DFT results

We ran r2SCAN on interstitial Pd in amorphous Ru₅₀Ta₅₀ (relaxation started from the biggest holes in the network, averaged over sites) (remark: a learned potential made the glass) and found that its Bader charge of Pd (at the easiest hop's saddle) is -0.83 e, its Bader volume of Pd (at the easiest hop's saddle) is 17.4 Å³, its magnetic moment of Pd (at the easiest hop's saddle) is 0.0 μB and its distance from Pd to its nearest atom (at the easiest hop's saddle) is 2.49 Å. When single Pd atom on a pristine 2D GaS sheet, one monolayer thick and freestanding (as adsorbed) is calculated with r2SCAN+rVV10, the Bader charge of Pd is 0.07 e, the Hirshfeld moment of Pd is 0.00 μB, the net spin moment is 0 μB, the shortest Pd-S distance is 2.32 Å and the shortest Pd-Ga distance is 2.42 Å. We ran r2SCAN on Pd on Cu's site in CuAl2 (I4/mcm) and found that its Bader charge of Pd is -3.13 e, its magnetic moment of Pd is 0.0 μB, its relaxation volume is 4.9 Å³, its shortest Pd-Cu distance is 2.49 Å and its shortest Pd-Al distance is 2.58 Å. We ran r2SCAN on interstitial Pd in amorphous TaN (relaxation started from the biggest holes in the network, averaged over sites) (remark: a learned potential made the glass) and found that its Bader charge of Pd (at the easiest hop's saddle) is -0.30 e, its Bader volume of Pd (at the easiest hop's saddle) is 17.8 Å³, its magnetic moment of Pd (at the easiest hop's saddle) is 0.0 μB and its distance from Pd to its nearest atom (at the easiest hop's saddle) is 2.12 Å. When one palladium atom on an unsupported 1H-MoTe₂ monolayer with a pair of tellurium vacancies stacked directly above one another in the two faces (as adsorbed) is calculated with r2SCAN+rVV10, the Bader charge of Pd is -0.25 e, the Hirshfeld moment of Pd is 0.00 μB, the net spin moment is 0 μB and the shortest Pd-Mo distance is 2.69 Å. We ran r2SCAN on diffusion of interstitial palladium in NTi (Fm-3m) and found that its Bader charge of Pd (at the transition state) is -0.01 e, its magnetic moment of Pd (at the transition state) is 0.0 μB, its relaxation volume (at the transition state) is 25.4 Å³, its shortest Pd-N distance (at the transition state) is 1.92 Å and its shortest Pd-Ti distance (at the transition state) is 2.15 Å. We ran r2SCAN on cleavage fracture on a (111) plane decorated with Pd_Cu substitutional defects in Cu (Fm-3m) (palladium sheet concentration 4.52/nm², equivalent to 1 in every 4 primitive planar cells, neutral supercell, split at an interlayer distance of 2.06 Å and then relaxed, Pd on the exposed face) and found that its Bader charge of Pd is -0.39 e, its shortest Pd-Cu distance is 2.528 Å and its height of Pd above the outermost host atom is 0.07 Å. When cleavage through a sheet of Pd on Co sites in the (0001) plane of Co (P63/mmc) (4.78 Pd per nm² or 1 per 4 primitive cells of the plane, neutral cell, cut between atomic planes 1.98 Å apart, with Pd in the crystal before cleaving) is calculated with PBEsol, the Bader charge of Pd is -0.49 e, the shortest Pd-Co distance is 2.457 Å, the magnetic moment of Pd is 0.38 μB and the expansion normal to the sheet is 0.11 Å. When Pd_W at the unstable stacking fault along the 1/2[11-1] slip path on (112) in W (Im-3m) is calculated with r2SCAN, the Bader charge of Pd (on the site nearest the fault plane) is -0.80 e, the distance from Pd to its nearest atom (on the site nearest the fault plane) is 2.695 Å, the Bader charge of Pd (far from the fault) is -0.78 e, the distance from Pd to its nearest atom (far from the fault) is 2.772 Å and the relaxation volume (far from the fault) is -0.6 Å³. When one Pd atom on free-standing monolayer 1H-MoS2 with one S vacancy in the upper face, at 4% biaxial tension (where it lands from above) is calculated with r2SCAN+rVV10, the Bader charge of Pd is -0.20 e, the Hirshfeld moment of Pd is 0.00 μB, the net spin moment is 0 μB and the shortest Pd-Mo distance is 2.65 Å. When one Pd atom on a free-standing octahedral (1T) HfS₂ monolayer missing one S atom from its upper face (initial adsorption site, atom arriving from below) is calculated with r2SCAN+rVV10, the Bader charge of Pd is -0.23 e, the Hirshfeld moment of Pd is 0.00 μB, the net spin moment is 0 μB, the shortest Pd-S distance is 2.32 Å and the shortest Pd-Hf distance is 2.75 Å. We ran r2SCAN on Pd_Ti substitutional defect in amorphous Ti₄₂C₁₇N₄₁ (mean of the per-site values) (remark: a learned potential made the glass) and found that its Bader charge of Pd is 0.35 e, its Bader volume of Pd is 15.1 Å³, its magnetic moment of Pd is 0.0 μB and its distance from Pd to its nearest atom is 2.05 Å. We ran r2SCAN on interstitial Pd in amorphous Ta₅₀Si₂₀N₃₀ (relaxation started from the biggest holes in the network, averaged over sites) (remark: a learned potential made the glass) and found that its Bader charge of Pd (at rest) is -1.07 e, its Bader volume of Pd (at rest) is 19.0 Å³, its magnetic moment of Pd (at rest) is 0.0 μB and its distance from Pd to its nearest atom (at rest) is 2.35 Å. We ran r2SCAN on Pd_Ru at the unstable stacking fault along the 1/3[-12-10] slip path on (10-10) in Ru (P6₃/mmc) and found that its Bader charge of Pd (on the site nearest the fault plane) is -0.27 e, its distance from Pd to its nearest atom (on the site nearest the fault plane) is 2.576 Å, its Bader charge of Pd (far from the fault) is -0.28 e, its distance from Pd to its nearest atom (far from the fault) is 2.67 Å and its relaxation volume (far from the fault) is 1.2 Å³. When Pd single atom on pristine 1T-phase PtSe₂ monolayer, free-standing (as adsorbed) is calculated with r2SCAN+rVV10, the Bader charge of Pd is 0.13 e, the Hirshfeld moment of Pd is 0.00 μB, the net spin moment is 0 μB, the shortest Pd-Se distance is 2.53 Å and the shortest Pd-Pt distance is 2.82 Å. When one Pd atom on free-standing monolayer InSe with one Se vacancy in the upper face (where it lands from below) is calculated with r2SCAN+rVV10, the Bader charge of Pd is -0.20 e, the Hirshfeld moment of Pd is 0.00 μB, the net spin moment is 0 μB, the shortest Pd-Se distance is 2.52 Å and the shortest Pd-In distance is 2.61 Å.